- ordered Ga0.25In0.75N [P-43m, cubic], neutral Vac_In defect, 32-atom cell, from the pure elements: DFT (PBEsol) (remark: doubtful: it includes the strain energy of another functional's geometry) formation energy 6.03 eV
- FeVTe4 [P-6m2, hexagonal], neutral Va_Te defect (next to 3 Fe), 24-atom cell, from the pure elements: PET-OMat-S (machine-learned potential) (remark: doubtful: it includes the strain energy of another functional's geometry) formation energy 0.13 eV
- In2AlP3 [P3m1, trigonal], neutral Vac_In defect (site 2 of 2), 24-atom cell, from the pure elements: PBEsol+D3(BJ) (remark: doubtful: it includes the strain energy of another functional's geometry) formation energy 4.24 eV
- ordered PtS0.75Se1.25 [P3m1, trigonal], neutral Vac_Pt defect (site 2 of 4), 36-atom cell, from the pure elements: PBE+D3(BJ) formation energy 3.08 eV
- BiSbSeTe2, neutral Te vacancy (next to 2 Bi and 1 Sb) in a sheet, 20-atom cell, from the pure elements: DFT (PBE) formation energy 1.33 eV
- In5PAs4 [Cm], neutral P-on-In antisite (site 3 of 5), 30-atom cell, from the pure elements: PET-OMat-S (machine-learned potential) formation energy 1.81 eV
- MgCd4STe4 [Cm], neutral Te vacancy (site 2 of 4), 30-atom cell, from the pure elements: PET-OMat-S+D3(BJ) (machine-learned potential) formation energy 2.56 eV
- ordered Zr0.5Ti0.5N [Cmmm, orthorhombic], neutral Vac_Ti defect (site 2 of 2), 32-atom cell, from the pure elements: DFT (r2SCAN) (remark: doubtful) formation energy 2.95 eV
- RuNbO4 [Cmmm], neutral Ru vacancy, 24-atom cell, from the pure elements: LAK (remark: doubtful: it includes the strain energy of another functional's geometry) formation energy 2.39 eV
- stishovite (SiO2) [P4_2/mnm, tetragonal], neutral Li_i defect, 24-atom cell, Si-rich: DFT (PBE) (remark: doubtful: it includes the strain energy of another functional's geometry) formation energy 4.97 eV
- ordered Mg0.5Zn0.5Al2O4 [F-43m, cubic], neutral Vac_O defect (next to 3 Al and 1 Mg), 28-atom cell, from the pure elements: SevenNet-l3i5 (machine-learned potential) formation energy 7.54 eV
- ordered Si0.5Ge0.25Sn0.25 [P3m1, trigonal], neutral Vac_Si defect (next to 1 Ge and 3 Sn), 36-atom cell, from the pure elements: PET-OMat-S (machine-learned potential) formation energy 1.35 eV